Compound, System, Theory, Remark, Result
a-SiO₂ slab with 4.1 surface OH per nm², "reaction O-H* + Mo(C6H6)2 → O-Mo(C6H6)(C6H6·H)* at a full inhibitor layer of acetic acid (bound by AcOH + OH* → C2H3O2* + H2O; 3.4 per nm²), in-plane cell area 1.45 nm²", rev-vdW-DF2//r2SCAN+rVV10, not checked against measurements; one patch of a glass that a learned potential made; the slab has a lower form, activation barrier (from the adsorbed state) 2.63 eV
"Si0.5Ge0.5(100), with OH on each dimer's Si and H on its Ge, on alternate sides of the row", "reaction O-H* + MoO2Cl2 → O-MoO2Cl* + HCl (first ligand exchange), 1.22 nm² cell", HSE06-D3(BJ)//r2SCAN+rVV10 with a ωB97M-V cluster correction, r2SCAN+rVV10 missed its lab check on barriers; one random arrangement of the alloy, "activation barrier (from the adsorbed state) 0.78 eV; transition-state energy (relative to the separated reactants) -0.26 eV; reverse barrier (from the adsorbed products) 0.80 eV; overall barrier (largest rise from any state to a later one, desorption included) 0.78 eV"